{"formula": "a free-standing (101) film of 8 cation layers cut from polar orthorhombic (Pca21) Hf0.5Zr0.5O2", "case": "polar axis c, Hf and Zr in alternate planes, 1×2 cell, with 3 × (OH⁻ added on the positive face and H⁺ added on the negative face) per 74 Å² cell", "xc": "r2SCAN+rVV10", "remark": "not checked against measurements; includes the effect of the field from its faces' net charge", "excess stress per face along the cell's 5.04 Å edge (positive if tensile) [N/m]": 1.20, "magnitude of the shear excess stress per face along the cell's 5.04 Å edge [N/m]": 0.63}